DFT results

Q: What does r2SCAN+D3(BJ) give for ordered Mg0.5Cd0.25Zn0.25Se (Pm) (uniaxially strained by +2% along [100], zero transverse strain)?
A: The calculated smallest direct gap is 2.074 eV.

Q: What does hybrid DFT (HSE06) give for hexagonal La2O3 (P-3m1)?
A: The calculated smallest direct gap is 5.377 eV.
In experiments on La2O3 (C-form, Ia-3), the optical gap is 5.6 eV (film, onset of strong absorption, UV absorption edge).

Task: estimate the LAK result for KSrZrNbO6 (F-43m).
Answer: calculated smallest direct gap 2.916 eV

Q: What does SCAN give for willemite-II trisilicon tetranitride (I-43d) (+2% biaxial strain parallel to (001))?
A: The calculated smallest direct gap is 4.713 eV.
When unstrained Si3N4 (c (cubic), Fd-3m) is measured, the band gap is 4.8 eV.

Q: What does hybrid DFT (HSE06) give for a 2D sheet of ordered Sn0.5Ge0.5Sb2Te4?
A: The calculated smallest direct gap is 1.024 eV.

Task: estimate the DFT-PBEsol result for NaSbF6 (Fm-3m) (-0.8% uniaxial strain along [110]).
Answer: calculated smallest direct gap 4.973 eV

Q: What does PBE0@PBE give for GaAlN2 (P4/mmm) (+1.6% biaxial strain in the (001) plane)?
A: The calculated smallest direct gap is 3.750 eV.

Q: What does hybrid DFT (HSE06) give for SnGeO4 (P-3m1) (+2% biaxial strain in the (0001) plane)?
A: The calculated smallest direct gap is 2.527 eV.

Q: What does GFN1-xTB (tight binding) give for R8 elemental silicon (remark: doubtful: the gap is so narrow that the bands may be crossed or inverted)?
A: The calculated smallest direct gap is 0.599 eV.
As measured, Si (phase not stated) has a smallest direct gap of 3.4 eV (4 K).

Task: estimate the PBE+D3(BJ) result for ordered In0.8Al0.2P0.8As0.2 (Imm2) (cell parameters taken from Ga4AlP4As).
Answer: calculated smallest direct gap 1.355 eV

Task: estimate the DFT-PBE result for Ge2InSbTe5 (Cm) (+3% biaxial strain parallel to (100)).
Answer: calculated smallest direct gap 0.358 eV

Q: What does HSE06@PBE give for Zr2PbSiO8 (I-4m2)?
A: The calculated smallest direct gap is 3.930 eV.